{"formula": "amorphous mixed oxide of indium, gallium and zinc in the atomic proportions 3:2:1", "case": "O vacancy holding one H (charge 0; with one electron trapped on metals)", "xc": "r²SCAN", "remark": "not checked against measurements; a learned potential made the glass; such forms are almost never the stable ones; most sites may ionize in a larger cell; some sites have a separate and much higher structure than the next lower charge's", "SD of the complete ESR hyperfine pattern from In, Ga and H (14-site average) [mT]": 233.9, "minimum standard deviation of the full EPR spectrum due to In, Ga and H hyperfine coupling among 14 sites [mT]": 64.7, "largest overall EPR linewidth (standard deviation) from In, Ga and H hyperfine interactions across 14 sites [mT]": 525.6, "standard deviation (1σ) across 14 sites of the overall rms ESR linewidth from In, Ga and H hyperfine coupling [mT]": 151.7}
{"formula": "amorphous In-Ga-Zn oxide (In:Ga:Zn = 1:1:2)", "case": "O vacancy (charge +1)", "xc": "LAK on r2SCAN geometries", "remark": "not checked against measurements; a learned potential made the glass; such forms are almost never the stable ones; some sites may ionize in a larger cell; some sites aren't minima in HSE06", "SD of the complete ESR hyperfine pattern from In, Ga and H (37-site average) [mT]": 167.6, "minimum standard deviation of the full EPR spectrum due to In, Ga and H hyperfine coupling among 37 sites [mT]": 10.5, "largest overall EPR linewidth (standard deviation) from In, Ga and H hyperfine interactions across 37 sites [mT]": 555.1, "standard deviation (1σ) across 37 sites of the overall rms ESR linewidth from In, Ga and H hyperfine coupling [mT]": 155.6}
{"formula": "amorphous In-Ga oxide (In:Ga = 1:1)", "case": "O vacancy with one H 3.1 Å away (charge 0; as H on metal; the missing O was bonded to 1 In and 2 Ga; the metals nearest to the vacant site are Ga at 1.9 Å, Ga at 2.2 Å, In at 2.2 Å, Ga at 2.6 Å and Ga at 3.5 Å)", "xc": "LAK on r2SCAN geometries", "remark": "not checked against measurements; a learned potential made the glass; it may ionize in a larger cell; this form is never the stable one in HSE06", "rms EPR linewidth ΔB_rms (whole pattern, In, Ga and H hyperfine structure) [mT]": 92.5, "standard deviation of the complete electron paramagnetic resonance line shape from hyperfine coupling to all indium, gallium and hydrogen nuclei but the single largest contributor [mT]": 49.0, "effective fraction of the ~180-atom cell over which the spin is delocalised (participation ratio)": 0.037}
{"formula": "amorphous In-Ga oxide (In:Ga = 2:1)", "case": "O vacancy (charge +1; the missing O was bonded to 2 In and 1 Ga; nearest metals Ga at 1.8 Å, In at 2.1 Å, In at 2.3 Å, In at 3.2 Å and Ga at 3.3 Å)", "xc": "HSE06 on r2SCAN geometries", "remark": "not checked against measurements; a learned potential made the glass; the structure isn't a minimum in HSE06; it may ionize in a larger cell; this form is never the stable one in HSE06", "rms EPR linewidth ΔB_rms (whole pattern, In, Ga and H hyperfine structure) [mT]": 106.1, "standard deviation of the complete electron paramagnetic resonance line shape from hyperfine coupling to all indium, gallium and hydrogen nuclei but the single largest contributor [mT]": 70.6, "effective fraction of the ~180-atom cell over which the spin is delocalised (participation ratio)": 0.055}
{"formula": "amorphous InGaZnO4 of low density (5.53 g/cm³)", "case": "O vacancy with one H 2.3 Å away (charge 0; as H on metal; the missing O was bonded to 1 Ga and 2 Zn; the metals nearest to the vacant site are Ga at 1.6 Å, Zn at 2.0 Å, Zn at 2.7 Å, Ga at 3.0 Å and Ga at 3.7 Å)", "xc": "LAK on r2SCAN geometries", "remark": "not checked against measurements; a learned potential made the glass; the structure isn't a minimum in HSE06; it may ionize in a larger cell; this form is never the stable one in HSE06", "rms EPR linewidth ΔB_rms (whole pattern, In, Ga and H hyperfine structure) [mT]": 101.7, "standard deviation of the complete electron paramagnetic resonance line shape from hyperfine coupling to all indium, gallium and hydrogen nuclei but the single largest contributor [mT]": 6.9, "effective fraction of the ~170-atom cell over which the spin is delocalised (participation ratio)": 0.036}
{"formula": "amorphous indium-zinc oxide (1:5 In:Zn)", "case": "O vacancy with one H 2.0 Å away (charge 0; as H on metal; the missing O was bonded to 4 Zn; the metals nearest to the vacant site are Zn at 1.9 Å, Zn at 1.9 Å, Zn at 2.3 Å, Zn at 2.4 Å and Zn at 3.4 Å)", "xc": "HSE06 on r2SCAN geometries", "remark": "not checked against measurements; a learned potential made the glass; it may ionize in a larger cell; this form is never the stable one in HSE06", "rms EPR linewidth ΔB_rms (whole pattern, In, Ga and H hyperfine structure) [mT]": 6.9, "standard deviation of the complete electron paramagnetic resonance line shape from hyperfine coupling to all indium, gallium and hydrogen nuclei but the single largest contributor [mT]": 4.0, "effective fraction of the ~150-atom cell over which the spin is delocalised (participation ratio)": 0.065}